Q: What does r2SCAN meta-GGA give for the point defect Ca$_{K}$ in K$_{2}$ZrO$_{3}$ (space group Pnma, orthorhombic) (1 in 8)?
A: The energy of substitution is -0.01 eV.

Task: estimate the PBE+D3 result for In$_{2}$Ga$_{3}$AlAs$_{6}$ (space group P1, triclinic).
Answer: calculated largest gap near E$_{F}$ 0.235 eV and calculated energy gap between occupied and unoccupied states 0.235 eV

Task: estimate the SevenNet-l3i5 (machine-learned potential) result for the point defect Se$_{S}$ in lautite (CuAsS) (1 in 8).
Answer: energy of substitution 0.13 eV

Q: What does PBE+D3(BJ) give for the (110) surface of CsKO (space group F-43m) (7.0 Å film) (remark: doubtful: it includes the strain energy of another functional's geometry)?
A: The surface energy σ is 0.31 J m⁻².

Q: What does DFT (PBE) give for MoCrSiGe (space group P2$_{1}$, monoclinic) (remark: doubtful)?
A: The magnetization M is 0.35 μ_B/atom.

Q: What does r2SCAN+D3(BJ) give for the point defect Mg$_{Sb}$ (3-fold site) in Sb$_{2}$S$_{3}$ (space group C2/m, monoclinic) (1 in 12)?
A: The unit-cell edge length a is 14.74 Å, the lattice parameter b is 3.779 Å, the cell parameter along the c axis is 8.747 Å, the avg. dopant–NN distance (3 neighbors) is 2.484 Å and the change in cell volume per atom is -4.044 %.

Task: estimate the DFT (PBEsol) result for CdHgZnTe3 (space group P3m1).
Answer: G$_{H}$ 16.28 GPa, VRH-averaged elastic modulus E 43.52 GPa, elastic tensor component C$_{11}$ 68.73 GPa, elastic tensor component C$_{12}$ 33.11 GPa, elastic tensor component C$_{13}$ 29.54 GPa and elastic tensor component C$_{33}$ 76.72 GPa

Task: estimate the HSE06@PBE result for a two-dimensional (2D) nanosheet of MgZnCl$_{4}$ (space group C2/m, monoclinic) (1 layer).
Answer: CBM depth below vacuum 2.90 eV